Computed values

cubic Cs6OTe2 (Fm-3m) | r2SCAN+D3(BJ)-ATM | static dielectric constant: 9.7
tetragonal CdSiP2 (I-42d), +3.6% uniaxial strain along [110], other dimensions held | GGA-PBEsol (remark: doubtful) | static dielectric constant: 14.0
CsRbPbZn2S4 (Cm) | GGA-PBEsol | static dielectric constant: 16.4
B4PAsSb2 (R3m) | GGA-PBEsol (remark: doubtful) | static dielectric constant: 11.1
tetragonal Al2BP2As (I-4m2) | GGA-PBEsol (remark: doubtful) | static dielectric constant: 12.1
In2Al3As3P2 (R3m), at 4.5 GPa | r2SCAN meta-GGA | static dielectric constant: 10.6
trigonal Ti2Sn3C5 (P3m1) | GGA-PBEsol | static dielectric constant: 21.1
InPSSe3 (P1) | GGA-PBEsol | static dielectric constant: 11.5
monoclinic Sc2SiGeO7 (Cm) | r2SCAN meta-GGA | static dielectric constant: 10.7
NaMg2AlS4 (I-42m), +1.2% biaxial strain in the (100) plane | GGA-PBEsol | static dielectric constant: 6.9
hexagonal ordered Cs0.5Rb0.5I (P-6m2) | r2SCAN meta-GGA | static dielectric constant: 5.0
YTeF (P63mc), on the lattice of YSeF | PBEsol+D3(BJ) | static dielectric constant: 12.8